aqueous half-reaction [Ir(NH3)3(H2O)3]⁴⁺ + e⁻ ⇌ [Ir(NH3)3(H2O)3]³⁺ by ωB97M-V/SMD//B3LYP-D4 with 12 explicit outer waters (remark: the method's mean absolute error on like measurements is 0.19 V; a species often fell apart among outer waters) => standard reduction potential vs SHE 2.41 V
aqueous reduction [WO₂F(OH)(H₂O)₂] + H⁺ + e⁻ → [WOF(OH)₂(H₂O)₂] by r²SCAN-D4/SMD//B3LYP-D4 with 12 explicit outer waters (remark: the method's mean absolute error on like measurements is 0.30 V) => standard reduction potential vs SHE -0.64 V
the aqueous half-reaction [TiCl3(OH)(H2O)2] + H⁺ + e⁻ ⇌ [TiCl3(H2O)3] by LC-ωPBE-D3(BJ)/SMD//B3LYP-D4 with no outer waters (remark: the same calculation in ωB97M-V/SMD missed its lab check; the method's mean absolute error on like measurements is 0.44 V) => standard reduction potential vs SHE 0.59 V
aqueous half-reaction [WO2F(OH)2(H2O)]⁻ + H⁺ + e⁻ ⇌ [WOF(OH)3]⁻ + H2O by LC-ωPBE-D3(BJ)/SMD//B3LYP-D4 with no outer waters (remark: the same calculation in ωB97M-V/SMD missed its lab check; the method's mean absolute error on like measurements is 0.44 V) => standard reduction potential vs SHE -0.27 V